{"compound": "VRuO4 (vanadium ruthenium oxide)", "space_group": "#65", "method": "mBEEF", "remark": "doubtful: the cells may be in different spin or electronic states, so their differences needn't come from the stated change", "near-Fermi-level density of states (DOS, window half-width ≈ 0.2 eV) [states/eV per atom]": 0.558}
{"compound": "Si5Ge3Sn2", "space_group": "#160", "method": "rVV10", "near-Fermi-level density of states (DOS, window half-width ≈ 0.2 eV) [states/eV per atom]": 0.082}